Computed values

Formula, Space group, System, Functional, Atomic volume [A^3/atom]
WMoSb₃, No. 8, at a pressure of 2 GPa, PBEsol, 20.4